## amorphous In-Ga-Zn oxide (In:Ga:Zn = 2:2:1), O atom (bonded to 1 In, 2 Ga and 1 Zn; 2.80 Å from the defect) at interstitial H (charge +1; as a hydroxyl; nearest metals Ga at 2.3 Å, Ga at 2.5 Å, Ga at 2.6 Å, In at 2.7 Å and In at 3.5 Å)
r2SCAN results
remark: not checked against measurements; a learned potential made the glass; includes a lasting rearrangement of the glass; without the cell's charged background, about 0.2 eV higher per unit of positive charge; with the core hole its sign may differ
initial-state O 1s binding energy relative to the average for oxygen in the defect-free film: 0.25 eV
initial-state contribution to the O 1s binding energy shift, referenced to the same atom with no defect present: 0.09 eV